1. (010) InLi2 surface (Cmcm), terminated by LiIn over LiIn: r2SCAN work function φ 3.65 eV
2. (001) PtRhFe2 surface (P4/mmm), terminated by RhPt over 2 Fe: r2SCAN work function φ 4.90 eV
3. (100) RhLaC2 surface (P41), terminated by La2C over Rh2C3: r2SCAN work function φ 3.32 eV
4. (100) AlGa4Cu3Y2 surface (P-4m2), terminated by YCuGa2Al over YCu2Ga2: r2SCAN work function φ 4.32 eV
5. (10-10) Zn5La surface (P6/mmm), terminated by a half layer of Zn over LaZn: r2SCAN work function φ 3.67 eV
6. (001) Pd2CaSi2 surface (I4/mmm), terminated by Ca over Si: r2SCAN work function φ 2.49 eV
7. (100) In2La6CO surface (Fm-3m), terminated by La4CO over La2In2: r2SCAN work function φ 2.71 eV
8. Ca6Sn2Ge (P-62m), (11-21) surface, ending in half a plane of Sn over CaGe: r2SCAN work function φ 3.41 eV
9. eta-MgZn2 (P63/mmc), (0001) surface, ending in half a plane of Zn over Mg: r2SCAN work function φ 4.27 eV
10. (001) Mo3W surface (Immm), terminated by WMo over 2 Mo: r2SCAN work function φ 4.72 eV
11. (01-12) Al7Au3Sm surface (R-3c), terminated by Au over Al: r2SCAN work function φ 4.04 eV
12. (001) Ba6O5F surface (C2/m), terminated by a half layer of Ba over 3 O: r2SCAN work function φ 2.51 eV
13. Sr2FeMoO6 (Fm-3m), (111) surface, ending in Fe over SrO3: r2SCAN work function φ 3.34 eV
14. (010) Ta3TiB4 surface (Pmm2), terminated by Ta2B2 over TiTaB2: r2SCAN work function φ 4.21 eV
15. (100) In5PdLa surface (P4/mmm), terminated by a half layer of In over LaPdIn2: r2SCAN work function φ 4.21 eV
16. (10-10) BiTi surface (P63/mmc), terminated by Bi over 2 Ti: r2SCAN work function φ 4.38 eV
17. VNi4P16 (C2/c), (100) surface, ending in 2 P over P: r2SCAN work function φ 5.29 eV
18. (010) Sc7AsS5 surface (Cmcm), terminated by a half layer of Sc over 2 Sc and As: r2SCAN work function φ 3.91 eV
19. (010) YbNaP2S6 surface (P-1), terminated by S over P: r²SCAN+rVV10 work function φ 4.63 eV
20. (0001) TiGe2 surface (P6222), terminated by TiGe2 over TiGe2: r2SCAN work function φ 4.09 eV
21. (100) Ta2As surface (Pnnm), terminated by a half layer of As over TaAs: r2SCAN work function φ 4.39 eV
22. (100) AlY3N surface (Pm-3m), terminated by Y2N over YAl: r2SCAN work function φ 3.17 eV
23. Ba2Cu3AuSb4 (P-4m2), (001) surface, ending in half a plane of CuAu over Sb: r2SCAN work function φ 4.90 eV
24. (0001) Ga3Pt2 surface (P-3m1), terminated by Ga over Pt: r2SCAN work function φ 4.46 eV
25. (10-10) Sn6V6Ho surface (P6/mmm), terminated by HoV2Sn2 over 2 Sn: r2SCAN work function φ 3.93 eV
26. ErPdTl (P-62m), (11-20) surface, ending in Pd (out of 3 Pd) over 2 Tl: r2SCAN work function φ 4.32 eV
27. (100) InNi2Pr surface (Pmma), terminated by PrNiIn over Ni: r2SCAN work function φ 3.33 eV
28. (100) CuPd2Mg surface (Fm-3m), terminated by MgCu over 2 Pd: r2SCAN work function φ 3.25 eV
29. (010) PdNi3Si4 surface (Pmm2), terminated by NiSi over NiSi and NiSi: r2SCAN work function φ 4.80 eV
30. cubic Laves phase SrPd2 (Fd-3m), (110) surface, ending in SrPd over Pd: r2SCAN work function φ 2.75 eV
31. (10-11) β-MoB2 surface, terminated by B over B and Mo: r2SCAN work function φ 5.06 eV
32. BaMn2Ge2 (I4/mmm), (101) surface, ending in half a plane of Ba over Mn: r2SCAN work function φ 2.08 eV